DFT results

| Crystal | System | Method | Result |
|---|---|---|---|
| isolated neutral Cu–Hf atom pair | lowest electronic state found | scalar-relativistic r2SCAN | highest occupied molecular orbital (HOMO) energy at r = 0.8 Å -4.64 eV; highest occupied molecular orbital (HOMO) energy at r = 0.9 Å -4.34 eV; highest occupied molecular orbital (HOMO) energy at r = 1 Å -4.10 eV; highest occupied molecular orbital (HOMO) energy at r = 1.1 Å -3.94 eV; highest occupied molecular orbital (HOMO) energy at r = 1.2 Å -3.81 eV; highest occupied molecular orbital (HOMO) energy at r = 1.3 Å -3.68 eV |
| vapor-phase conversion of RuCl2(CO)3 and SiH3 into RuCl(CO)3 and SiH3Cl by an abstraction mechanism | - | ωB97X-D3(BJ) | reaction entropy change ΔS at 298 K and a pressure of 1 bar 7.3 J/(mol K); zero-point vibrational energy contribution to the heat of reaction 6.6 kJ/mol |